the gas-phase protolysis TaI5 + (CH3)3CNH2 → Ta((CH3)3CNH)I4 + HI was studied in ωB97M-V//ωB97X-D3(BJ) (remark: this method missed its lab check on activation energies), where its activation enthalpy at 298 K (from separated reactants, singlet path) equals 34.1 kJ/mol.
Within one-shot HSE06 on r2SCAN+rVV10 orbitals and geometries, a free-standing (112) film of 8 cation layers cut from tetragonal (P42/nmc) HfO2 (indexed on a 3.6 × 3.6 × 5.2 Å cell, with 1 NH3 taken up on each face per 36 Å² cell) (remark: this method missed its lab check; it may have no barrier to the lower form; sensitive to the arrangement of H; only metastable; the k-mesh can miss a band edge) is found to have an ionisation energy (from the bulk band edge, face with the higher vacuum level) of 8.18 eV and an ionisation energy (from the bulk band edge, face with the lower vacuum level) of 8.10 eV.
The (Ga_Si + C_Si) complex in alpha-quartz SiO2 (ground-state structure at each charge state q) was studied in DD-r2SCAN (remark: not checked against measurements), where its lowest principal value of the elastic dipole (positive if it expands the crystal) (charge -1, Fermi level at the valence band top) equals -7.3 eV, its middle principal value of the elastic dipole (positive if it expands the crystal) (charge -1, Fermi level at the valence band top) equals -5.3 eV and its highest principal value of the elastic dipole (positive if it expands the crystal) (charge -1, Fermi level at the valence band top) equals 0.6 eV.
The (Sc_Si + Mg_Si) complex in 4H-SiC (4H polytype, charge +1, spin 2, on the hexagonal site of Si and the quasi-cubic site of Si, about Cs symmetry, nucleus: Si with 4 C at 1.86 to 1.89 Å, 5.98 Å from the atom with the most spin, mean of 2 alike) was studied in PBEsol on HSE06 geometries (remark: the ground state is unsure; not a gapped ground state in this method; the isotropic part lacks core polarization), where its isotropic ²⁹Si hyperfine coupling a equals 5.03 MHz and its axial ²⁹Si hyperfine coupling b (A∥ = a + 2b) equals -0.48 MHz.
Within HSE06, a silicon vacancy close to the Si(111)/SiO2 interface (4.9 Å on the Si side of interface 1, site bonded to 4 Si atoms) (remark: one site in one model; one charge is only metastable; a nearby site is lower; a lower state of another sort isn't counted; this method missed its lab check) is found to have a transition level above valence band of amorphous SiO2 (+1/0) of 3.47 eV and a transition level below conduction band of amorphous SiO2 (+1/0) of 4.00 eV.
A surface As atom (bonded to 2 Ga and In, and to Mo of the adsorbate; 0.4 Å below the adsorbate-free surface's top heavy atom) beside intact adsorbed MoO2Cl2 on bare (110) face of In0.5Ga0.5As (at a coverage of 0.69/nm²) was studied in r2SCAN ΔSCF on r2SCAN+rVV10 geometries (remark: its lab check passed, but had no case like this; the alloy is an ordered stand-in), where its core-level As 3d5/2 binding-energy shift (relative to the substrate's own line) equals 0.40 eV, its initial-state part of the As 3d5/2 shift (relative to the substrate's own line) equals 0.36 eV and its final-state (screening) part of the As 3d5/2 shift (relative to the substrate's own line) equals 0.04 eV.
Within RPBE//r2SCAN+rVV10, the etch step (*N)SiF3 + Cl(g) → *N• + SiClF3(g) (Cl• breaking the last Si-N back bond, from the Si side; once the site has reacted with 2 HF) on amorphous Si3N4 with 4.3 F and 4.3 NH per nm² (at a site where one Si atom starts bonded to F at 1.57, F at 1.58, F at 1.58, N at 1.67 Å, 1.16 nm² cell) (remark: not checked against measurements; one patch of a glass that a learned potential made; one site of one small amorphous model; the surface is metastable, as it has a lower form; without the halogen atom's spin-orbit coupling) is found to have an adsorption energy before reaction (negative if bound) of -0.70 eV.
The band of the symmetric N-H stretch of NH2 bonded to two Ir (2 modes per cell) at the reacting site after the step N2H4 → NH2* + NH2* (N2H4 dissociates at its N-N bond) on bare Ir(111) (1.0 nm² cell) was studied in PBEsol (remark: such values missed their lab check in r2SCAN+rVV10; the product may have lower forms), where its harmonic wavenumber (intensity-weighted mean) equals 3313 cm-1.
The (V_O + Zr_La) complex in A-type La2O3 (charge -2, spin 3/2, on the O site with 4 La at a mean 2.39 Å, about C3v symmetry, nucleus: O with 1 Zr at 2.06 Å and 3 La at 2.41 to 2.61 Å, 2.61 Å from the atom with the most spin, mean of 3 alike) was studied in PBEsol on HSE06 geometries, where its isotropic ¹⁷O hyperfine coupling a equals -0.22 MHz, its axial ¹⁷O hyperfine coupling b (A∥ = a + 2b) equals 1.02 MHz, its quadrupole coupling eQVzz/h of ¹⁷O equals -1.33 MHz and its net spin on the atom (in its Voronoi cell) equals 0.102 electrons.
Within r2SCAN+rVV10//rev-vdW-DF2, the reaction Rh(acac)(cod)* + H* → Rh(cod)* + Hacac* on Rh(211) (Hacac: acetylacetone (enol), acac: acetylacetonate, cod: 1,5-cyclooctadiene) (remark: the same calculation in rev-vdW-DF2 missed its lab check; a lower path, on which other bonds change too, may exist; the barrier may be far too high, as the path may not begin at the reactant's lowest pose; only an estimate, as no saddle converged; the slab's lower magnetic state isn't used) is found to have an activation barrier from the separately adsorbed reactants of 0.93 eV.
Within r2SCAN+rVV10, scandium and tungsten co-doped ZrO2, monoclinic P21/c polymorph, 12.5% and 6.25% of cation sites respectively (zero pressure, one Zr26Sc4W2O64 SQS) (remark: not checked against measurements) is found to have a Hill bulk modulus of 161 GPa and a Hill shear modulus of 91 GPa.
Fe migration by the interstitial mechanism in HfSiO4 in I41/amd (path: the lowest for long-range travel along one line, charge +3) was studied in PBEsol (remark: not checked against measurements), where its migration barrier equals 0.24 eV and its migration volume (positive if pressure raises the barrier) equals 0.8 Å³.
Within r2SCAN ΔSCF on r2SCAN+rVV10 geometries, a C atom (in CH3O; bonded to 3 H and O) of the adsorbed product of the step OH* + MeOH → OMe* + H2O on OH-terminated β-Ga2O3(010) with 5.8 terminal and 5.8 bridging hydroxyls per nm² (at a coverage of 0.73/nm²) (remark: not checked against measurements; the product may have lower forms) is found to have a core-level C 1s binding-energy shift (relative to C bonded to 3 H and O in gaseous MeOH) of -1.59 eV, an initial-state part of the C 1s shift (relative to C bonded to 3 H and O in gaseous MeOH) of -0.07 eV and a final-state (screening) part of the C 1s shift (relative to C bonded to 3 H and O in gaseous MeOH) of -1.52 eV.
Within HSE06 ΔSCF on r2SCAN geometries, the (S_N + Ge_Al) complex in wurtzite AlN (charge -2, atom: Al with 3 N at 1.85 to 1.88 Å and 1 S at 2.22 Å, 2.2 Å from the defect) (remark: such values missed their lab check, which had only other elements) is found to have a core-level Al 2p binding-energy shift (relative to the perfect crystal) of -0.52 eV.
The (S_N + Fe_Ga) complex in wurtzite GaN in No. 186 (charge 0, spin 2, about Cs symmetry, nucleus: N with 4 Ga at 1.96 to 1.97 Å, 2.8 Å from the atom with the most spin) was studied in DD-PBE0 on HSE06 geometries, where its isotropic ¹⁴N hyperfine coupling a equals 3.31 MHz, its axial ¹⁴N hyperfine coupling b (A∥ = a + 2b) equals 0.44 MHz, its quadrupole coupling eQVzz/h of ¹⁴N equals 0.15 MHz and its net spin on the atom (in its Voronoi cell) equals 0.028 electrons.
A Zn atom (bonded to 4 O; 3.66 Å from the defect) at an O vacancy (charge +2; the missing O was bonded to 1 In and 3 Zn; nearest metals Zn at 2.3 Å, Zn at 2.3 Å, Zn at 2.5 Å, In at 2.5 Å and Zn at 3.1 Å) in amorphous InZnO_x (In/Zn = 1/3) was studied in HSE06 on r2SCAN geometries (remark: such values missed their lab check; a learned potential made the glass; includes a lasting rearrangement of the glass), where its quadrupole coupling C_Q of ⁶⁷Zn equals 22.7 MHz.